Computed values

According to r2SCAN+rVV10, Ca2BiF in No. 14 has an rms displacement of F along the a axis at 298 K of 0.104 Å, a F rms displacement from equilibrium along b, ⟨u_b²⟩^(1/2), at 298 K of 0.101 Å and a r.m.s. amplitude of thermal vibration of F along the c-axis at T = 298 K of 0.106 Å.